First-principles data

Compound	Symmetry	Functional	Volume [Å³/atom]
tetragonal ordered TlAl0.5Ga0.5Se2	I-42m, No. 121	HSE06	26.8
orthorhombic Zr4Nb4BiSb3	Amm2, No. 38	PBEsol	20.9
trigonal Ta3Cu2Al3	P3m1, No. 156	PBEsol	16.2
Pd2Sn3	P63/mmc	mBEEF	21.0
Bi3Sb2Se2	P-1	PBEsol	31.1
triclinic Hf4NbMoC5N	P1, No. 1	HSE06	11.6
tetragonal Ba2TaS2Se2	I4/mmm, No. 139	PET-MAD-S 1.6 (machine-learned potential)	27.2
trigonal NaCu4Se4	P-3m1, No. 164	PBEsol	18.8
K4Mg4As2BiSb	I4mm	HSE06	29.9
tetragonal Sr4YTe5	I4/m, No. 87	r2SCAN	35.5
YScAl2N4	R3m	PET-OMat-S (machine-learned potential)	10.8
tetragonal K2CdGeSe4	I-4, No. 82	PBEsol	30.0
cubic IrCoGe2	Fm-3m, No. 225	PBEsol	13.4
orthorhombic Rh12Ti3Al	Fmm2, No. 42	PET-MAD-S 1.6 (machine-learned potential)	14.0
orthorhombic InGa3AsBi3	Amm2, No. 38	PBEsol	30.7
HfFeP	Pnma	SevenNet-l3i5 (machine-learned potential)	13.7